compound & space group & case & functional & remark & result \\
\hline
Cd$_{2}$Zn$_{4}$S$_{2}$TeSe$_{3}$ & Cm & - & PBEsol & - & mean atomic volume 24.0 Å³ per atom \\
AuGaTe$_{3}$(0 1 0) surface & P$\bar{1}$ & 19.2 Å film & BLYP & - & ionisation energy 4.31 eV \\
Be$_{3}$HgZn$_{2}$Te$_{6}$ & P3m1 & neutral Te vacancy defect (next to 3 Be and 1 Zn), 36-atom cell, from the pure elements & r2SCAN+D4 & doubtful: it includes the strain energy of another functional's geometry & formation energy 4.06 eV \\
TaNbCoSi2 & Imm2 & - & r2SCAN & - & average DOS within approximately ±0.4 eV of the Fermi level 0.566 states/eV per atom; shear modulus (VRH average) 143.0 GPa; Young's modulus E in the Hill approximation 355.6 GPa; formation energy referenced to the Immm phases of Nb$_{2}$CoSi$_{2}$ and Ta$_{2}$CoSi$_{2}$ -1.184 meV/atom; ν (Hill average) 0.244; v$_{L}$ (polycrystal) 6.743 km s⁻¹ \\
Ni$_{3}$GeSi$_{2}$ & - & thin film exposing the (001) face, about 8 Å thick ({101} on the underlying tetragonal axes), with Pt for the outermost Ni & HSE12s & - & average DOS within approximately ±0.2 eV of the Fermi level 0.356 states/eV per atom \\
Ga$_{2}$GeSe & I$\bar{4}$2d & - & GLLB-SC & - & hole effective mass (harmonic mean over directions) 0.164 m₀ \\
TiAu$_{3}$Zn$_{2}$ & P4/mmm & Mg incorporated on the Zn sublattice, 1 in 8 & HSE06 & doubtful & total magnetization of the cell 4.596 μ_B \\
AuGeAs$_{2}$ & I$\bar{4}$2d & - & TM & - & average DOS within approximately ±0.4 eV of the Fermi level 0.421 states/eV per atom \\
PbCdSn2S4 & Pm & sheet, 1 layer & rVV10 & doubtful & electron affinity 3.25 eV \\
SrCa2Ga2 & I4/mmm & (100) surface, 9.7 Å film & HSE06 & - & electron work function 2.60 eV \\
MgHfTiO$_{5}$ & Cmc2$_{1}$ & - & r2SCAN & - & average distance from Hf to its 6 nearest neighbors 2.070 angstrom \\
Sc$_{2}$TiB$_{6}$ & P$\bar{3}$1m & - & MS0 & - & average DOS within approximately ±0.4 eV of the Fermi level 0.251 states/eV per atom \\